## ruthenium (Ru) (space group P6$_3$/mmc), cleavage through a sheet of interstitial H in the (0001) plane, 15.79 H atoms/nm² (1 per primitive in-plane cell), charge-neutral supercell, cleaved between atomic layers 2.13 Å apart
PBEsol on rescaled r2SCAN geometries results
remark: not checked against measurements
Griffith work of fracture after relaxation (both fracture surfaces together): 3.86 J/m²

## regular In-O bond near the a-SiO$_2$/a-InGaZnO$_4$ interface, 1.8 Å into the amorphous InGaZnO4 from interface 1, total charge 0, reaction: among the atoms of In-O + HF, a step that breaks In-O, In-O, Zn-O, Zn-F, Zn-O and O-H and forms In-O, In-F, Zn-O, Zn-O and O-H
r2SCAN+rVV10 results
remark: one path at one site in one model; may include a change elsewhere in the stack; not checked against measurements
total-energy change from initial to final state: -0.04 eV

## OH-terminated α-cristobalite SiO$_2$(101) bearing 4.9 single Si–OH groups per square nanometer, C atom (in a molecule with no bond to the surface; bonded to 2 O and C) of intact adsorbed acetic acid, areal coverage of 0.61 per square nanometer
r2SCAN ΔSCF on r2SCAN+rVV10 geometries results
remark: not checked against measurements
ΔBE_initial-state(C 1s) vs. C bonded to 2 O and C in AcOH(g): 1.04 eV

## amorphous SiO$_2$ with an amorphous Al$_2$O$_3$ overlayer, Si atom (bonded to 4 O at 1.59 to 1.68 Å; 0.2 Å into the amorphous Al2O3 from the interface) in a stack
r2SCAN ΔSCF on HSE06 geometries results
remark: atoms' shifts narrowly missed their lab check; one small model of the interface; the frozen core made Si's shifts 12% too large in test molecules; includes this model's interface dipole
silicon 2p binding energy minus its average over the interior of the amorphous SiO$_2$ layer: -0.82 eV

## P21/c monoclinic phase of Hf$_{0.5}$Zr$_{0.5}$O$_2$ with Ga dopants at 6.25% of cation sites and charge-neutralizing O vacancies at 1.56% of sites, in-plane lattice fixed to the polar phase's (001) plane at +3% biaxial strain, most stable orientation of this phase, one Hf$_{15}$Zr$_{15}$Ga$_2$O$_{63}$ special quasirandom structure
r2SCAN+rVV10 results
mean Born charge of gallium: 3.46 e
mean Born charge of hafnium: 5.12 e
mean Born charge of zirconium: 5.21 e
mean Born charge of oxygen: -2.57 e

## boron replacing one silicon atom in the topmost atomic plane of the cobalt/silicon-terminated (100) surface of CoSi
RPBE on rescaled rev-vdW-DF2 geometries results
remark: the same calculation in rev-vdW-DF2 missed its lab check on pure metals
segregation energy E$_{seg}$ with respect to the same type of site at a depth of 4.4 Å (negative if this site is favoured): -0.20 eV

## S on W's site in free-standing monolayer WS2 (2H) under 2% biaxial tension
dielectric-dependent range-separated hybrid r2SCAN results
charge state with the lowest formation energy at midgap E$_F$: 0.00 e
most positive stable charge state: 1 e
most negative stable charge state: -1 e

## nitrogen vacancy (V_N) in the vicinity of the Si$_2$N$_2$O/Si(001) interface, 2.6 Å from interface 2 in a-Si$_2$N$_2$O, coordinated by 3 Si
TASK results
remark: one site in one model; shallow levels aren't counted; the defect moves or rebonds away from this site; a lower state of another sort isn't counted
equilibrium charge state at E$_F$ = E$_{VBM}$ of Si: 1 e
stable charge state at the Si CBM: 0.00 e

## a-InGaZnO (In:Ga:Zn = 3:1:1), In atom (bonded to 5 O; 3.93 Å from the defect) at an O vacancy (charge +2; the missing O was bonded to 2 In and 1 Ga; nearest metals Ga at 1.9 Å, In at 2.2 Å, In at 2.2 Å, In at 3.4 Å and In at 3.8 Å)
r2SCAN results
remark: not checked against measurements; a learned potential made the glass; includes a lasting rearrangement of the glass; without the cell's charged background, about 0.2 eV higher per unit of positive charge; with the core hole its sign may differ
initial-state In 1s binding energy relative to the average for indium in the defect-free film: 0.39 eV
initial-state In 1s core-level shift (CLS) from the same atom's binding energy in the pristine structure: 0.22 eV

## amorphous InGaZnO$_4$, O atom (bonded to 1 In, 1 Ga and 1 Zn; 3.12 Å from the defect) at an O vacancy (charge 0; the missing O was bonded to 1 In and 3 Zn; nearest metals In at 1.6 Å, Zn at 1.8 Å, Zn at 2.2 Å, Zn at 2.6 Å and In at 3.2 Å)
r2SCAN results
remark: such values missed their lab check; a learned potential made the glass
nuclear quadrupole coupling constant C_Q of ¹⁷O: 4.70 MHz
quadrupolar asymmetry parameter η$_Q$: 0.66

## isolated neutral Cd–Ir diatomic system, lowest electronic state found, head-on collision, vs. center-of-mass energy
scalar-relativistic CCSD(T) results
remark: not checked against measurements; lacks spin-orbit coupling, which matters here
turning-point distance for a collision energy of 1 eV: 2.143 Å
turning-point distance for a collision energy of 3 eV: 1.984 Å
turning-point distance for a collision energy of 10 eV: 1.768 Å
turning-point distance for a collision energy of 30 eV: 1.523 Å
turning-point distance for a collision energy of 100 eV: 1.241 Å

## Bi at the coincidence interface of Cu(111) with Ta-terminated WC-type TaN(0001), one solute atom per 0.66 nm², matched at 4:3 surface cells, rotated by 30°, TaN strained by -0.6% and -0.6%
PBEsol results
remark: the same calculation in r2SCAN missed its lab check; an idealized interface, with no sites tried inside the TaN; the conductor would break within itself first
Rice-Wang change in work of separation per solute atom, solute on the TaN fracture surface (negative if embrittling): -3.53 eV

## gaseous GeHMeCl, name: chlorohydrido(methyl)germanium
r2SCAN-D4//ωB97X-D3(BJ) results
remark: not checked against measurements
IE_v: 8.48 eV
adiabatic ionisation energy: 7.50 eV
vertical electron affinity (VEA): 1.20 eV
adiabatic electron affinity (EA_a): 2.03 eV
negative-ion vertical detachment energy: 2.59 eV

## tetragonal zirconia, substitutional Ge on the Zr site
DD-RSH-CAM results
remark: this charge state isn't settled
shortest Ge–O bond length, q = -2: 2.24 Å
off-centre displacement of the Ge atom at charge -2: 0.01 Å

## the reaction Al(CH3)F2* → Al(CH3)F* + F* on Al-terminated RuAl(100)
optB88-vdW//rev-vdW-DF2 results
remark: this method puts whole depositions too far uphill
Δ$_r$E for separately adsorbed species: 0.80 eV

## a 4-atom W cluster on Cu(111), lowest heaped or upright form
r2SCAN+rVV10 results
closest W···W contact within the cluster: 2.43 Å
nearest-neighbor distance to a surface Cu atom: 2.50 Å
Bader net charge on the supported cluster (positive = electron-deficient): 0.94 e
Hirshfeld net spin population N↑ − N↓ of the cluster: 0.0 μB
binding energy of the cluster to the surface, relative to the free cluster in the same frozen geometry (positive if bound): 8.46 eV

## gaseous Mo(HCOO)(OH)F2
PW6B95-D3(BJ)//ωB97X-D3(BJ) results
remark: the singlet is spin-contaminated, so the true gap may be twice this
ΔE(triplet → singlet): 34.8 kJ/mol

## an O vacancy near the interface of SiO2 on the polar faces of 4H-SiC, 3.8 Å into the amorphous SiO2 from interface 2, the C face, (000-1), of 4H-SiC against SiO2, at a site bonded to 2 Si
HSE06 results
remark: one site in one model
net magnetic moment (spin only) in charge state 0: 0.00 μB
shortest Si–Si internuclear distance across the vacancy with defect charge q = 0: 2.79 Å

## HfSiO4 (space group I41/amd), vacancy of Si, charge -1, spin 1/2, about C1 symmetry, nucleus: Hf with 8 O at 1.97 to 2.40 Å, 3.2 Å from the atom with the most spin
PBEsol on HSE06 geometries results
net spin within the atom's Voronoi cell: -0.001 electrons

## gaseous RuCpEt(CO)⁺, doublet, cation of: carbonyl(cyclopentadienyl)(ethyl)ruthenium
ωB97X-D3(BJ) results
Hirshfeld charge on Ru: 0.46 e
total Hirshfeld charge of the cyclopentadienyl group: 0.30 e
Hirshfeld charge of the ethyl ligand: 0.16 e
total Hirshfeld charge of the carbon monoxide ligand: 0.08 e
unpaired spin population on ruthenium from Hirshfeld analysis: 0.71
Hirshfeld ρ$_{spin}$(Cp): 0.14

## bis(1-dimethylamino-2-methyl-2-propoxo)tin adsorbed on hydroxylated α-Al2O3(0001), with 15.3 bridging OH per nm², coverage 0.73 per nm², intact
r2SCAN+rVV10 results
remark: partly dissociated, with a bond stretched by over 18%
deformation energy of the substrate: 0.51 eV
distortion energy of the adsorbate, E$_{dist}$,ads: 1.54 eV
interaction term of the adsorption energy, with adsorbate and surface in their deformed geometries: -3.39 eV
nonlocal dispersion contribution to the adsorption energy: -0.96 eV

## gas-phase fragmentation of precursor ion SiCl$_2$(OH)$_2$⁺ to product ion SiCl$_2$(OH)⁺ and neutral OH
ωB97M-V//ωB97X-D3(BJ) results
remark: not checked against measurements
E$_{diss}$ at 0 K: 2.09 eV

## Rh(111) with 4.0×10¹⁴ Cl/cm² on its terrace, etch step *RhCl2 + *Cl → RhCl3(g) (the Rh is an adatom, and takes Cl from the terrace), simulation cell with a 0.99 nm² cross-section parallel to the surface
r2SCAN+rVV10 results
remark: not checked against measurements; a higher saddle may lie on the way; its electronic state is in doubt; r2SCAN+rVV10's magnetism here may be an artefact
energy barrier: 0.31 eV
reverse barrier height referenced to the adsorbed products: 0.06 eV

## amorphous ternary oxide containing indium and gallium in a mole ratio of 3 to 1, In atom (neighbours O at 2.07, 2.14, 2.20, 2.21 and 2.27 Å; H at 1.83 Å; nearest metal In at 3.04 Å; 1.83 Å from the defect) at an O vacancy holding two H (charge 0; as two H on metals; the missing O was bonded to 3 In; nearest metals In at 1.9 Å, In at 2.1 Å, In at 2.1 Å, In at 3.7 Å and In at 3.7 Å)
r2SCAN ΔSCF results
remark: not checked against measurements; a learned potential made the glass
indium 3d core-level binding energy minus its mean value in the film without defects: -0.37 eV